Ba2AlAsO6 [Fm-3m] / r²SCAN / electron effective mass m* 0.22 m₀
ordered Cd0.2Hg0.4Zn0.4S [R3m] / GGA-PBEsol / electron effective mass m* 0.07 m₀
LiO2Cl [Cmcm] / r²SCAN / electron effective mass m* 1.82 m₀
K2Li2TiS4 [C222] / SCAN+rVV10 (remark: doubtful) / electron effective mass m* 1.78 m₀
FeAuF6 [R-3] / GGA-PBEsol (remark: doubtful: the gap is so narrow that the bands may be inverted) / electron effective mass m* 1.01 m₀
LuZnAsO [R-3m] / BLYP / electron effective mass m* 0.20 m₀
Cd5HgSe2Te4 [C2] / GGA-PBEsol (remark: doubtful: the gap is so narrow that the bands may be inverted) / electron effective mass m* 0.03 m₀
CdSnSTe [Cm] / r²SCAN (remark: doubtful) / electron effective mass m* 0.48 m₀
BeZn4S4Te [R3m] / GGA-PBEsol (remark: doubtful: the gap is so narrow that the bands may be inverted) / electron effective mass m* 0.17 m₀
RbCs2As [Fm-3m] / GGA-PBEsol / electron effective mass m* 0.16 m₀
Ga2Al2BAs5 [R3m] / optB88-vdW / electron effective mass m* 0.08 m₀
ZrPtO4 [I41md] / GGA-PBEsol / electron effective mass m* 1.14 m₀
ordered Cs3AuI1.5Br0.5 [C2] / GGA-PBEsol / electron effective mass m* 0.62 m₀
MgCdSn2O6 [R3] / LDA / electron effective mass m* 0.22 m₀
YMoN3 [P21/m] / GGA-PBEsol / electron effective mass m* 0.79 m₀
BaSiSe3 [C2/m] / GGA-PBEsol (remark: doubtful) / electron effective mass m* 0.71 m₀